Computed values

Q: What does r2SCAN+rVV10 give for MeCHO adsorbed on bare W(110) (associative (non-dissociative) adsorption at 0.88 nm⁻²)?
A: The shortest bond from adsorbate C to surface W is 2.29 Å, the shortest bond from adsorbate O to surface W is 2.06 Å, the shortest bond from adsorbate H to surface W is 1.96 Å, the largest change in C-O bond length on adsorption is 0.250 Å, the largest change in C-H bond length on adsorption is 0.059 Å and the largest change in C-C bond length on adsorption is 0.023 Å.